First-principles data

We ran PBEsol on r2SCAN geometries on slip by 1/2[1-10] on (111) in Pt (Fm-3m) (remark: not checked against measurements) and found that its γ_us (normal relaxation only) is 558 mJ/m².
When glide on (111) with slip vector 1/2[1-10] in gallium(III) phosphide (F-43m) (shuffle plane, 3% tension along the slip-plane normal, work done against that constant stress included) is calculated with LDA on r2SCAN geometries (remark: not checked against measurements), the γ_us (normal relaxation only) is 1419 mJ/m².
When glide on (0001) with slip vector 1/3[2-1-10] in rhenium (P63/mmc) is calculated with RPBE on r2SCAN geometries (remark: not checked against measurements), the γ_us (normal relaxation only) is 1481 mJ/m².
We ran HSE06 on r2SCAN geometries on glide on (10-10) with slip vector 1/3[-12-10] in germanium (P63/mmc) (glide between the more closely spaced pair of atomic layers, 1.15 Å apart) (remark: not checked against measurements; the cell has little or no gap) and found that its γ_us (normal relaxation only) is 2045 mJ/m².
We ran HSE06 on r2SCAN geometries on slip by 1/6[11-2] on (111) in InSb (F-43m) (in the glide set, under 2% compressive biaxial strain in the plane) (remark: not checked against measurements; the cell has little or no gap) and found that its γ_us (normal relaxation only) is 991 mJ/m² and its γ-surface energy at the full slip vector, atoms relaxed only perpendicular to the slip plane is 30.0 mJ/m².
When slip by 1/2[11-1] on (112) in Nb (Im-3m) is calculated with r²SCAN (remark: not checked against measurements), the γ_us (normal relaxation only) is 791 mJ/m², the fractional slip displacement at the energy maximum, relaxed only along the plane normal is 0.47 and the theoretical shear strength from the maximum slope of the γ-surface slip path, with relaxation only perpendicular to the slip plane is 10.40 GPa.
We ran r²SCAN on glide on (111) with slip vector 1/2[1-10] in copper (Fm-3m) (remark: not checked against measurements) and found that its γ_us (normal relaxation only) is 566 mJ/m², its fractional slip displacement at the energy maximum, relaxed only along the plane normal is 0.5 and its theoretical shear strength from the maximum slope of the γ-surface slip path, with relaxation only perpendicular to the slip plane is 7.12 GPa.
When slip on (101) with slip vector [010] in titanium monosilicide (Pnma) (interplanar spacing at the slip plane 1.02 Å, lattice parameters b < c < a) is calculated with r²SCAN (remark: not checked against measurements; this method probably overstates the magnetism), the unstable stacking energy, atoms relaxed laterally as well as along the fault normal is 2027 mJ/m² and the normalized displacement at the GSFE curve maximum, with sideways relaxation also allowed is 0.43.